DFT results

Compound  Case  Method  Remark  Result
low-density non-crystalline InGaZnO₄ (mass density 5.53 g/cm³)  O atom (bonded to 1 In, 1 Ga and 2 Zn; 3.11 Å from the defect) at interstitial H (charge -1; as H on metal; nearest metals Zn at 1.6 Å, Zn at 1.7 Å, In at 2.3 Å, Ga at 3.3 Å and Zn at 3.5 Å)  r2SCAN  such values missed their lab check; a learned potential made the glass; usually not the lowest form at this charge  oxygen-17 quadrupolar coupling C_Q 2.47 MHz; electric-field-gradient (EFG) asymmetry η 0.68
non-crystalline In₂O₃  O atom (bonded to 4 In; to 3 In without the defect; 2.91 Å from the defect) at interstitial H (charge -1; as a hydroxyl; nearest metals In at 2.2 Å, In at 2.4 Å, In at 2.5 Å, In at 3.0 Å and In at 3.4 Å)  HSE06 on r²SCAN geometries  such values missed their lab check; a learned potential made the glass; it may ionize in a larger cell; metals trap two of the electrons, and in HSE06 such forms are almost never as stable as charge +1  oxygen-17 quadrupolar coupling C_Q -4.45 MHz